First-principles data

When the dittmarite-type KH2MnPO5 (100) surface (8.5 Å film) is calculated with GGA-PBEsol (remark: not the ground state), the surface formation energy is 0.48 J m-2.